Calculated properties

PBEsol gives Nb4AuAlC2 in P-6m2 an elastic constant C33 of 317.6 GPa, an elastic constant C44 of 113.8 GPa, a Poisson's ratio (Hill average) of 0.274, a longitudinal speed of sound in a polycrystal of 6.213 km/s, a transverse speed of sound in a polycrystal of 3.465 km/s and an elastic Debye temperature of 471.0 K.
HSE06 gives Y5PtSe4 (100) in I4/mmm (8.0 Å film) (remark: doubtful: it includes the strain energy of another functional's geometry) a surface energy of 1.04 J/m².
LDA gives the (11-20) surface of Zr4ZnGaC2 in P-6m2 (4.9 Å film) a density of states within about 0.2 eV of the Fermi level of 0.904 states/eV per atom.
PBEsol predicts that BaHAt in P4/nmm has a formation energy of -1.25 eV per atom.
r2SCAN gives neutral antisite Au on the Ag sublattice (AuAg) in Au3Ag2In in Pmmn (24-atom cell) a mean outward shift of the defect site's first shell of neighbours of 0.005 Å and a largest shift of a host atom of 0.045 Å.
r²SCAN+D3(BJ) gives a neutral vacant Se site (Va_Se) (site 2 of 2) in Mo3VS6Se2 in Cm (24-atom cell) a density of states within about 0.4 eV of the Fermi level of 0.333 states/eV per atom.
PBEsol predicts that CoPt3Ni2 in Cmmm has a longitudinal speed of sound in a polycrystal of 4.977 km/s, a transverse speed of sound in a polycrystal of 2.642 km/s and an elastic Debye temperature of 375.0 K.
TASK predicts that dicobalt nitride (100) in Pnnm (8.4 Å film) has a work function of 4.06 eV.
HSE06 gives Pt2AlIn2 in Cm a calculated band gap of 0.00 eV.
HSE06 gives Ag2Cr2SiS6 in C2/m (remark: not the ground state) a calculated widest gap near the Fermi level of 1.787 eV, a calculated gap between filled and empty levels of 1.787 eV and a largest spin moment on one atom of 3.026 μB.
PBEsol gives SrTcO3 in C2/m a transverse speed of sound in a polycrystal of 2.775 km/s and an elastic Debye temperature of 376.9 K.
HSE06 gives a neutral vacant Pt site (VPt) in Rh6PtGa in C2/m (32-atom cell, from the pure elements) (remark: doubtful: it includes the strain energy of another functional's geometry) a formation energy of 1.79 eV.
r²SCAN+SOC predicts that the (110) surface of Nb5Cu in P4/mmm (4.7 Å film) (remark: doubtful: it includes the strain energy of another functional's geometry) has a surface energy of 2.26 J/m².
SOGGA11 predicts that a neutral vacant Y site (VY) in YNi5B2 in Immm (32-atom cell) has a density of states within about 0.4 eV of the Fermi level of 0.563 states/eV per atom.
PBEsol gives the neutral Cd self-interstitial (Cd_i) in CdZnSeTe in R3m (28-atom cell, from the pure elements) a formation energy of 1.18 eV.
PBEsol gives Pd5Au2Zn2 in C2/m a calculated band gap of 0.00 eV.
HSE06 gives FrAg2CuSe2 in C2/m a calculated widest gap near the Fermi level of 2.819 eV and a calculated gap between filled and empty levels of 2.819 eV.
HSE06 gives K2AgAuS2 (100) in C2/m (12.1 Å film) a mean distance to the nearest neighbour of 2.633 Å, a distance between the film's outermost nuclei of 13.97 Å and a shortest distance between two atoms of 2.308 Å.
AM05 gives Sr on the Ba site (SrBa) in Ba2TiSnO6 in Amm2 (1 in 6) (remark: doubtful: it includes the strain energy of another functional's geometry) a substitution energy of 0.06 eV.
PBEsol gives Sr3SSe2 (010) in Immm (9.2 Å film) a surface energy of 0.40 J/m².
SevenNet-0 (machine-learned potential) predicts that RuNiCu2 (11-20) in R3m (7.7 Å film) has a surface energy of 1.79 J/m².
PBEsol predicts that Hf substituting for Nb (site 1 of 5) in Nb5V3C3N5 in P3m1 (5% Hf) has a density of states within about 0.4 eV of the Fermi level of 0.532 states/eV per atom.
mBEEF gives Mg on the Ca site (MgCa) in Ca2PdCuP2 in P-6m2 (1 in 18) a density of states within about 0.4 eV of the Fermi level of 0.190 states/eV per atom.
LDA predicts that GaAl3AsPSb2 in Cm has a bulk modulus of 66 GPa.
mBEEF predicts that the (110) surface of SrHOI in Pnma (9.2 Å film) (remark: doubtful: it includes the strain energy of another functional's geometry) has a surface energy of 0.32 J/m².
HISS+SOC predicts that ScTiIrNi (110) in F-43m (6.6 Å film) has a density of states within about 0.2 eV of the Fermi level of 0.547 states/eV per atom.
r2SCAN gives the (10-10) surface of hexagonal Na3P in P63/mmc (8.5 Å film) a surface energy of 0.86 J/m².
PET-OMAD-S (machine-learned potential) predicts that ReAl12 (001) in Im-3 (3.7 Å film) has a surface energy of 1.33 J/m².
HSE06 predicts that Li2MgCoF6 in R3 has a lattice constant a of 5.074 Å, a lattice constant c of 13.81 Å, a density of 3.414 g/cm³, a mean distance to the nearest neighbour of 1.934 Å and a mean distance from Li to its 3 nearest neighbours of 1.918 Å.
r2SCAN predicts that Sc2FeSi2 in C2/m has a shortest distance between two atoms of 2.250 Å.
r²SCAN+SOC predicts that W3MoC4 (11-20) in P-6m2 (4.3 Å film) has a work function of 4.50 eV.
PET-MAD-S 1.6+D3(BJ) (machine-learned potential) gives Ge2TeSSe2 in P21 a formation energy of -0.27 eV per atom.